When cubic W6MoSn (Pm-3, cubic) is calculated with PET-MAD-S 1.6 (machine-learned potential), the lowest optical phonon frequency at Γ (imaginary shown as negative) is 89.14 cm^-1.